DFT results

Crystal; System; Method; Remark; Result
non-crystalline SiO2 with 4.1 surface OH groups per square nanometer; "reaction [C2H3O2]* + Hf(MeCp)2Me(OMe) → Me* + [C2H3O2]Hf(MeCp)2(OMe) (Hf(MeCp)2Me(OMe) = methoxo(methyl)bis(methylcyclopentadienyl)hafnium) at a full inhibitor layer of acetic acid (bound by AcOH + OH* → C2H3O2* + H2O; 3.4 per nm²), in-plane cell area 1.45 nm²"; optB88-vdW//r²SCAN+rVV10; "not checked against measurements; an unconfirmed saddle; one patch of a glass that a learned potential made; the slab has a lower form"; "E_TS relative to the separated reactants 0.78 eV; transition-state energy relative to the adsorbed state 1.92 eV"
non-crystalline TiO2 with 4.1 surface OH groups per square nanometer; "reaction O-H* + Hf(NMe2)4 → O-Hf(NMe2)3* + HNMe2 (Hf(NMe2)4 = tetrakis(dimethylamido)hafnium) at a full inhibitor layer of acetylacetone (enol) (bound by Hacac + OH* → C5H7O2* + H2O; 2.0 per nm²), in-plane cell area 1.46 nm²"; optB88-vdW//r²SCAN+rVV10; "not checked against measurements; one patch of a glass that a learned potential made"; "E_TS relative to the separated reactants -0.71 eV; transition-state energy relative to the adsorbed state 0.61 eV; inhibitor-induced shift in transition-state energy (inhibited minus uninhibited surface, each at its best site) 1.47 eV; ΔE_r for forming the adsorbed products from the non-interacting reactants -2.16 eV; net reaction energy with reactants and products at infinite separation -1.61 eV"
non-crystalline HfO2 with 6.7 surface OH groups per square nanometer; "reaction [C4H10O3P]H* + Hf(NMe2)4 → [C4H10O3P]Hf(NMe2)3* + HNMe2 (Hf(NMe2)4 = tetrakis(dimethylamido)hafnium) at a full inhibitor layer of butylphosphonic acid (bound by BuPO3H2 + OH* → PC4H10O3* + H2O; 3.3 per nm²), in-plane cell area 1.19 nm²"; rev-vdW-DF2//r²SCAN+rVV10; "not checked against measurements; from a constrained structure, not a true saddle; one patch of a glass that a learned potential made; the top may be a constrained point on the way into the layer"; E_TS relative to the separated reactants -0.35 eV
a-Si2N2O (NH2: 1.7 nm⁻², OH: 3.4 nm⁻², NH: 3.4 nm⁻²); "reaction O-[C3H9Si]* + HfCl4 → O-HfCl3* + [C3H9Si]Cl at a full inhibitor layer of (dimethylamino)trimethylsilane (bound by SiMe3(NMe2) + H* → SiC3H9* + C2H7N; 2.5 per nm²), in-plane cell area 1.18 nm²"; ωB97M-V//r²SCAN+rVV10; "not checked against measurements; its edge-sharing tetrahedra may be unusually reactive; one patch of a glass that a learned potential made; the slab has a lower form"; "E_TS relative to the separated reactants 1.13 eV; transition-state energy relative to the adsorbed state 1.91 eV; ΔE_r for forming the adsorbed products from the non-interacting reactants 0.12 eV; net reaction energy with reactants and products at infinite separation 0.74 eV"
non-crystalline Al2O3 with 7.2 surface OH groups per square nanometer; "reaction O-H* + WCl5 → O-WCl4* + HCl at a full inhibitor layer of bis(dimethylamino)dimethylsilane (bound by SiMe2(NMe2)2 + H* → SiC4H12N* + C2H7N; 1.8 per nm²), less one molecule per cell,, in-plane cell area 1.11 nm²"; r²SCAN+rVV10; "not checked against measurements; one patch of a glass that a learned potential made; the slab has a lower form"; "E_TS relative to the separated reactants -1.32 eV; transition-state energy relative to the adsorbed state 0.63 eV; inhibitor-induced shift in transition-state energy (inhibited minus uninhibited surface, each at its best site) 0.08 eV; ΔE_r for forming the adsorbed products from the non-interacting reactants -2.05 eV; net reaction energy with reactants and products at infinite separation -1.64 eV"
clean Mo(110); reaction Ru(C6H6)(chd) → Ru(C6H6)* + chd* (Ru(C6H6)(chd) = (benzene)(1,3-cyclohexadiene)ruthenium), in-plane cell area 1.12 nm²; optB88-vdW//r²SCAN+rVV10; "r2SCAN+rVV10 missed its lab check on barriers; from a constrained structure, not a true saddle"; E_TS relative to the separated reactants -3.46 eV
bare Ru(0001); "reaction Hf(OiPr)4 → C12H27HfO4* + H* (by C-H scission; Hf(OiPr)4 = tetraisopropoxohafnium) at a full inhibitor layer of aniline (bound by aniline → C6H6N* + ½ H2; 1.9 per nm²), less one molecule per cell,, 1.57 nm² cell"; r²SCAN+rVV10; not checked against measurements; "E_TS relative to the separated reactants -1.88 eV; transition-state energy relative to the adsorbed state 0.91 eV; inhibitor-induced shift in transition-state energy (inhibited minus uninhibited surface, each at its best site) 0.92 eV; ΔE_r for forming the adsorbed products from the non-interacting reactants -2.59 eV"
clean Ir(111); reaction MoO2Cl2 → MoO2Cl* + Cl*, in-plane cell area 1.02 nm²; r²SCAN+rVV10; "this method missed its lab check on barriers; a higher saddle may lie on the way"; "E_TS relative to the separated reactants -2.41 eV; maximum activation energy from any minimum along the reaction path 0.04 eV"
amorphous Si3N4 with 4.3 NH2 and 4.3 NH per nm²; "reaction N-H* + Ru(dmpd)2 → N-Ru(dmpd)* + Hdmpd (Ru(dmpd)2 = bis(2,4-dimethylpentadienyl)ruthenium) at a full inhibitor layer of acetylacetone (enol) (bound by Hacac + NH2* → C5H7O2* + NH3; 3.4 per nm²), less one molecule per cell,, 1.16 nm² cell"; r²SCAN+rVV10; "not checked against measurements; a higher saddle may lie on the way; its edge-sharing tetrahedra may be unusually reactive; one patch of a glass that a learned potential made; the slab has a lower form"; "E_TS relative to the separated reactants 1.83 eV; transition-state energy relative to the adsorbed state 2.69 eV; inhibitor-induced shift in transition-state energy (inhibited minus uninhibited surface, each at its best site) 1.54 eV"
Cu2O(100) with 5.6 bridging OH per 100 Å² (model for the native oxide on copper); "reaction O-H* + HfCl4 → O-HfCl3* + HCl at a full inhibitor layer of acetylacetone (enol) (bound by Hacac + OH* → C5H7O2* + H2O; 2.8 per nm²), in-plane cell area 1.43 nm²"; optB88-vdW//r²SCAN+rVV10; not checked against measurements; "E_TS relative to the separated reactants 0.65 eV; transition-state energy relative to the adsorbed state 1.10 eV; inhibitor-induced shift in transition-state energy (inhibited minus uninhibited surface, each at its best site) 1.33 eV; ΔE_r for forming the adsorbed products from the non-interacting reactants 0.51 eV; net reaction energy with reactants and products at infinite separation 0.07 eV"
clean W(110); "reaction MoO2Cl2 → MoOCl2* + O* at a full inhibitor layer of pyridine (bound by pyridine → C5H4N* + ½ H2; 4.7 per nm²), less one molecule per cell,, in-plane cell area 1.48 nm²"; rev-vdW-DF2//r²SCAN+rVV10; "not checked against measurements; its electronic state is in doubt; the inhibitors move aside, over an unknown barrier; the top may be a constrained point on the way into the layer"; "E_TS relative to the separated reactants -1.05 eV; inhibitor-induced shift in transition-state energy (inhibited minus uninhibited surface, each at its best site) 3.32 eV"
bare Co(0001); "reaction Ru(tmm)(CO)3 → Ru(tmm)(CO)2* + CO* (Ru(tmm)(CO)3 = tricarbonyl(trimethylenemethane)ruthenium) at a full inhibitor layer of aniline (bound by aniline → C6H6N* + ½ H2; 2.0 per nm²), less one molecule per cell,, 1.47 nm² cell"; r²SCAN+rVV10; "not checked against measurements; from a constrained structure, not a true saddle"; "E_TS relative to the separated reactants -3.55 eV; inhibitor-induced shift in transition-state energy (inhibited minus uninhibited surface, each at its best site) -0.87 eV"
bare Cu(111); "reaction C5HF6O2* + H2O → Hhfac + OH* at a full inhibitor layer of hexafluoroacetylacetone (enol) (bound by Hhfac → C5HO2F6* + ½ H2; 2.7 per nm²), 1.48 nm² cell"; RPBE//r²SCAN+rVV10; r2SCAN+rVV10 missed its lab check on layers' densities and losses; "E_TS relative to the separated reactants 1.60 eV; ΔE_r for forming the adsorbed products from the non-interacting reactants 1.55 eV; net reaction energy with reactants and products at infinite separation -1.33 eV; E_des of the gaseous product -2.88 eV"
OH-containing amorphous SiO2 (OH/Si molar ratio 1/6, cell composition Si36O75H6); reaction Si-OH + HF → Si-F + H2O of one molecule with one Si-OH bond, at one Si–O–H site with a 118° angle, chosen for a low-energy product, scissile bond 1.6 Å, 4 O on the attacked Si, 1 H and 1 Si on the leaving O; r²SCAN+rVV10; "barely checked against measurements; the glass is a bond-switching model; probably about 0.2 eV too low, to judge by coupled cluster on molecules; the highest of 2 saddles"; "TS energy (relative to the isolated molecule and bare glass) 0.72 eV; activation energy relative to the molecule's lowest-energy state next to the bond 1.06 eV"
clean (100) surface of TiN; "reaction C5H13O2Si* + H2 → C5H14O2Si + H* at a full inhibitor layer of trimethoxy(propyl)silane (bound by Si(nPr)(OMe)3 → SiC5H13O2* + CH3O*; 1.7 per nm²), in-plane cell area 1.78 nm²"; optB88-vdW//r²SCAN+rVV10; "r2SCAN+rVV10 missed its lab check on layers' densities and losses; a higher saddle may lie on the way"; E_TS relative to the separated reactants 1.59 eV
amorphous SiBCN with 8% H (modelled as Si28B24N54C8H10); reaction B-N + H2O → B-OH + H-N of one molecule with one B-N bond, at one 1.45 Å bond picked for a low transition state, with the attacked B bonded to 3 N, and the leaving N to 1 H and 2 B at angles of 104° and 118° to the bond; r²SCAN+rVV10; "barely checked against measurements; the glass is a bond-switching model; this glass's gap and easiest reactions may be those of defects; probably about 0.2 eV too low, to judge by coupled cluster on molecules; the attacked bond doesn't fully break"; TS energy (relative to the isolated molecule and bare glass) -0.30 eV
hydroxylated m-ZrO2(-111), bridging OH coverage 4.5 nm⁻²; reaction O-H* + RuO4 → O-RuO3(OH)*, in-plane cell area 1.33 nm²; r²SCAN+rVV10; this method missed its lab check on barriers; E_TS relative to the separated reactants -0.43 eV